When orthorhombic Au4Y3Zn2 [No. 38] is calculated with r²SCAN, the calculated electronic band gap is 0.00 eV.
When cubic ordered Mg0.75Cd0.25Se [No. 215] is calculated with HSE, the calculated electronic band gap is 3.03 eV.